Simulation summary

transition-state theory on r2SCAN+rVV10 gives the reaction O-[C3H9Si]* + HfCl4 → O-HfCl3* + [C3H9Si]Cl at a full inhibitor layer of (dimethylamino)trimethylsilane (bound by SiMe3(NMe2) + H* → SiC3H9* + C2H7N; 3.1 per nm²) on surface-hydroxylated ($\bar{1}$11)-oriented monoclinic HfO$_{2}$ carrying 2.3 terminally bound and 2.3 bridged OH per nm² (at a gas pressure of 10 Pa, in a 1.31 nm² simulation cell) (remark: not checked against measurements; a higher saddle may lie on the way; with estimated vibrations) a log10(r$_{net}$ / s⁻¹) per site at 150 °C, competing reactions neglected of -26.7, a log10(r$_{net}$ / s⁻¹) per site at 250 °C, competing reactions neglected of -21.9 and a log10(r$_{net}$ / s⁻¹) per site at 350 °C, competing reactions neglected of -18.6.